{"compound": "gas-phase reaction Bi(NH2)3 → Bi(NH2)2 + NH2", "method": "r2SCAN-D4//PBE0-D3(BJ)", "remark": "not checked against measurements", "bond dissociation enthalpy at 298 K [kJ/mol]": 231.9}
{"compound": "gas-phase reaction Nb(NEtMe)5 → Nb(NEtMe)4 + NEtMe", "method": "ωB97M-V//PBE0-D3(BJ)", "remark": "not checked against measurements", "bond dissociation enthalpy at 298 K [kJ/mol]": 205.2, "Gibbs energy of reaction at 298 K and 1 bar [kJ/mol]": 131, "Gibbs energy of reaction at 500 K and 1 bar [kJ/mol]": 82, "Gibbs energy of reaction at 700 K and 1 bar [kJ/mol]": 36}
{"compound": "gas-phase reaction InCl2(OMe) → InCl2 + OMe", "method": "PBE0-D3(BJ)", "remark": "not checked against measurements", "bond dissociation enthalpy at 298 K [kJ/mol]": 257.7, "reaction entropy at 298 K and 1 bar [J/(mol K)]": 156}
{"compound": "gas-phase reaction Lu(OtBu)3 → Lu(OtBu)2 + OtBu", "method": "PBE0-D3(BJ)", "remark": "not checked against measurements", "bond dissociation enthalpy at 298 K [kJ/mol]": 429.3, "reaction entropy at 298 K and 1 bar [J/(mol K)]": 161}
{"compound": "gas-phase reaction InCl2(dmae) → InCl2 + dmae", "system": "dmae: 2-dimethylaminoethoxo", "method": "ωB97M-V//PBE0-D3(BJ)", "remark": "not checked against measurements", "bond dissociation enthalpy at 298 K [kJ/mol]": 391.3, "Gibbs energy of reaction at 298 K and 1 bar [kJ/mol]": 330, "Gibbs energy of reaction at 500 K and 1 bar [kJ/mol]": 287, "Gibbs energy of reaction at 700 K and 1 bar [kJ/mol]": 244}
{"compound": "gas-phase reaction VCl3(OtBu) → VCl3 + OtBu", "method": "PBE0-D3(BJ)", "remark": "not checked against measurements", "bond dissociation enthalpy at 298 K [kJ/mol]": 317.1, "reaction entropy at 298 K and 1 bar [J/(mol K)]": 178}
{"compound": "gas-phase reaction AlH3(NHMe2) → AlH3 + HNMe2", "method": "PBE0-D3(BJ)", "remark": "this method missed its lab check", "bond dissociation enthalpy at 298 K [kJ/mol]": 136.6, "reaction entropy at 298 K and 1 bar [J/(mol K)]": 145}
{"compound": "gas-phase reaction TaF4(NMe2) → TaF4 + NMe2", "method": "PBE0-D3(BJ)", "remark": "not checked against measurements", "bond dissociation enthalpy at 298 K [kJ/mol]": 343.3, "reaction entropy at 298 K and 1 bar [J/(mol K)]": 185}